First-principles data

We ran DFT-r2SCAN on the (100) face of Mg5In in Amm2, orthorhombic (8.1 Å film) and found that its avg. NN distance rNN is 3.073 Å, its slab thickness between the outermost nuclei is 6.364 Å and its minimum atomic pair distance r_min is 3.019 Å.
We ran DFT-PBEsol on ScNi8P2 in C2/m, monoclinic and found that its volume per atom is 11 A^3/atom.
When the (100) surface of Pb4SnSe2Te3 in I4mm (4.4 Å film) is calculated with DFT-r2SCAN, the conduction band minimum below the vacuum level is 3.4 eV.
When Ca2Pt4Al3Si in P-4m2, tetragonal is calculated with r2SCAN+SOC, the N(E) within ~0.4 eV of EF is 0.433 states/eV per atom.
When Cr replacing Fe (CrFe) in Mn3FeB4 in Pm, monoclinic (1 in 4) is calculated with DFT-HSE06, the N(E) within ~0.4 eV of EF is 0.221 states/eV per atom, the spin polarisation in the vicinity of the Fermi level is 2.56 %, the total spin magnetic moment of the cell is 36.16 Bohr magnetons and the largest on-site spin moment is 2.773 Bohr magnetons.
When a neutral O vacancy (VO) (site 1 of 3) in NiSiO3 in C2/c, monoclinic (40-atom cell) is calculated with DFT-HSE06 (remark: doubtful: the run may have ended in a false, metastable or unconverged electronic or spin state), the theoretical max. energy gap near EF is 2.786 eV, the theoretical E_gap (HOMO-LUMO) is 2.786 eV and the total spin magnetic moment of the cell is 14 Bohr magnetons.
When Pt replacing Ni (PtNi) in MoNiCu2 in P4mm, tetragonal (1 in 8) is calculated with DFT-HSE06, the substitutional energy is -0.9 eV.
We ran DFT-HSE06 on a neutral Zn antisite on the Bi site (ZnBi) in Pd6ZnBi in P4/mmm, tetragonal (32-atom cell) and found that its N(E) within ~0.4 eV of EF is 0.555 states/eV per atom.
We ran PET-OMat-S (machine-learned potential) on Cl substituting for Se (site 1 of 3) in TaSn3S4Se4 in Pm (1 in 8) (remark: doubtful: it includes the strain energy of another functional's geometry) and found that its substitutional energy is -1.1 eV.
When HoNi2B2C in I4/mmm, tetragonal is calculated with DFT-HSE06, the theoretical band-gap energy is 0.0 eV. Experiment gives HoNi2B2C (I4/mmm) a band gap of 0 eV (a metal, no gap).
When a neutral Ti vacancy (VTi) (site 2 of 7) in Ti13Co2 in P-1, triclinic (30-atom cell) is calculated with BEEF-vdW, the N(E) within ~0.4 eV of EF is 1.420 states/eV per atom.
When Si replacing Ga (SiGa) in Heusler LiIrGa2 (1 in 16) is calculated with DFT-PBEsol, the substitutional energy is -0.1 eV.
We ran vdW-DF2 on the (010) face of Co5CuAl6 in Cmmm, orthorhombic (12.1 Å film) (remark: doubtful: it includes the strain energy of another functional's geometry) and found that its γ_surf is 1.3 J/m².
We ran DFT-r2SCAN on a neutral Ag vacancy (VAg) in Ag2CrGaF8 in Cmmm, orthorhombic (24-atom cell) (remark: doubtful) and found that its theoretical max. energy gap near EF is 2.499 eV.
When the (110) face of Y3PdAg2 in P4/mmm, tetragonal (7.5 Å film) is calculated with optB88-vdW (remark: doubtful: it includes the strain energy of another functional's geometry), the γ_surf is 1.2 J/m².
We ran DFT-PBEsol on P replacing S (PS) in a sheet of MnS2 (1 in 24) and found that its vacuum work function is 5.7 eV.